PBEsol on r2SCAN geometries run on Rh (Fm-3m), Mn on Rh's site at the coherent twin boundary on (111) (remark: not checked against measurements; this method finds another magnetic state) finished: ΔE_seg (site adjacent to the fault plane, nearest position, negative = segregation favored) = -0.031 eV, segregation energy at the lowest-energy site near the fault (negative = bound) = -0.054 eV
r2SCAN+rVV10//rev-vdW-DF2 run on dissociation of adsorbed cyclo[CH(SiI3)CHCHCHCH] into adsorbed Cp and SiI3 on the Si-terminated TiSi(210) surface (lattice parameters b < c < a) (remark: not checked against measurements; an adsorbate has partly split) finished: reaction energy E_rxn, non-interacting separate adsorbates = -1.15 eV